Simulation summary

Crystal, Space group, Method, Remark, Result, expt.
"tetragonal GeO2(110) with a RuO2(100) overlayer, lattice match 2", -, r2SCAN+rVV10 with HSE06 band edges, this method failed a lab check: a barrier's change between two metals on one substrate, Schottky barrier Φn 0.181 eV; Schottky barrier Φp 3.57 eV, -
P63/mmc Sr(10-10) on Fm-3m SrF2(111), -, r2SCAN+rVV10 with HSE06 band edges, this method failed a lab check: a barrier's change between two metals on one substrate, Schottky barrier Φn 1.14 eV; Schottky barrier Φp 7.93 eV, -
Ga(010) in contact with ZrO2(101) (tetragonal zirconia structure), -, r2SCAN+rVV10, this method failed a lab check: a work of adhesion's change between two substrates, interface separation energy 0.760 J/m2; work of adhesion (capped at twice the metal surface energy) 0.763 J/m2; equilibrium contact angle 115 deg, -
YB6(110)/KMgF3(100) interface, -, r2SCAN+rVV10, -, minimum interfacial distance 2.41 Å; interface dipole Δ 0.990 eV, -
"junction between GaSb and Al0.9375Ga0.0625As0.5625Sb0.4375, strained to AlAs0.55Sb0.45 (001)", -, HSE06 + spin-orbit coupling, -, conduction band discontinuity ΔEc (positive if higher in Al0.9375Ga0.0625As0.5625Sb0.4375) -0.0610 eV; valence band discontinuity ΔEv (positive if higher in GaSb) 0.953 eV; computed Eg(GaSb) 0.650 eV; computed Eg(Al0.9375Ga0.0625As0.5625Sb0.4375) 1.54 eV, -
L10 CoNi(101), -, r2SCAN, -, E_vac − EF 5.00 eV, -
Pt(111)/PbF2(111) interface, -, r2SCAN+rVV10, this method failed a lab check: work of separation, work of separation per unit area 0.833 J/m2, -
cubic BN, F-43m, HSE06+D3, -, computed bandgap 5.83 eV, "band gap = 6.4 eV (zincblende, 300 K, indirect)"
TiSe2(0001)/Pt2B(0001) interface, -, r2SCAN+rVV10, -, work of separation per unit area 1.42 J/m2; minimum interfacial distance 2.49 Å; work function difference (TiSe2 minus Pt2B) 0.0505 eV, -
"InP(110)/BaZnF4(010) interface, lattice match 2", -, r2SCAN+rVV10, -, work of separation per unit area 0.301 J/m2; minimum interfacial distance 2.26 Å; interface dipole Δ 0.786 eV, -
K2O(110)/BaHBr(001) interface, -, r2SCAN+rVV10, -, work of separation per unit area 0.341 J/m2; minimum interfacial distance 2.42 Å; interface dipole Δ -1.84 eV, -
hexagonal Hf4AlC3, P6_3/mmc, r2SCAN, -, density 11.07 g/cm3; decomposition energy (negative if stable) 0 meV/atom; cohesive energy (E_coh) 7.43 eV per atom; DOS at EF 0.16 per eV per atom, -
"Fm-3m KCl(110) on R-3m KLaO2(10-14), fit 2", -, r2SCAN+rVV10 with HSE06 band edges, -, valence band discontinuity ΔEv (positive if higher in KCl) -1.93 eV; conduction band discontinuity ΔEc (positive if higher in KCl) -0.462 eV, -
"MgWO4(11-1)/monoclinic ZrO2(11-1) interface, lattice match 2", -, r2SCAN+rVV10, -, work of separation per unit area 1.67 J/m2; minimum interfacial distance 2.00 Å; interface dipole Δ 0.384 eV, -
ZnO(11-20)/BeSe(110) interface, -, r2SCAN+rVV10, -, work of separation per unit area 0.852 J/m2; minimum interfacial distance 1.50 Å; interface dipole Δ -0.915 eV, -
MoSe2 on MoSSe, -, r2SCAN+rVV10 with HSE06 band edges, this method failed a lab check: barrier for holes, valence band discontinuity ΔEv (positive if higher in MoSSe) 0.0324 eV, -